crystal, symmetry, case, method, result
La3SnO2, I4/mmm, "(001) surface, ending in half a plane of La over O", r2SCAN, change in distance of the outermost La atoms from the slab midplane on relaxation -0.36 Å
Y₃Au, Pnma, "(100) facet, terminated by 2 Y over Au", r2SCAN, change in distance of the outermost Y atoms from the slab midplane on relaxation -0.27 Å
HoZn2, Imma, "(001) surface, ending in 2 Zn over Ho", r2SCAN, change in distance of the outermost Zn atoms from the slab midplane on relaxation -0.14 Å
hexagonal GeSb2Te4, R-3m, "(10-110) surface, ending in Te over Sb", r2SCAN+rVV10, change in distance of the outermost Te atoms from the slab midplane on relaxation -0.08 Å